Simulation summary

the transition state in the aqueous cleavage of the W-N bond of WO2(OH)-NHWO2OH (a cluster model of the oxidised surface of a nitride of W) by water (3 further explicit waters, in pure water, hydrolysis; at this point: W-N breaks) was studied in ωB97M-V/SMD//B3LYP-D4, where its charge of the central W in Knizia's intrinsic atomic orbital scheme equals 2.10 e and its IAO charge q(N) of the leaving atom equals -0.93 e.